[transition-state theory on r²SCAN+rVV10 (no better than guessing on published processes)] clean (111) surface of copper in comparison with amorphous SiO2 bearing 4.1 OH per square nanometer, initial uptake of bis(cyclopentadienyl)cobalt after the inhibitor bis(dimethylamino)dimethylsilane (100 Pa; a layer with a one-molecule gap in each cell wherever it stays), at 10 Pa precursor (remark: this method missed its lab check on sticking probabilities; first steps on ideal surfaces, not a film's selectivity; one patch of a glass that a learned potential made; the slab has a lower form; this approach missed its lab check on selectivity; uptake on Cu(111) may be too high; uptake on SiO2 is rough): log10(R_Cu(111)/R_SiO2) for uptake at 150 °C = 10.9, log10(R_Cu(111)/R_SiO2) for uptake at 250 °C = 8.8, log10(R_Cu(111)/R_SiO2) for uptake at 350 °C = 7.3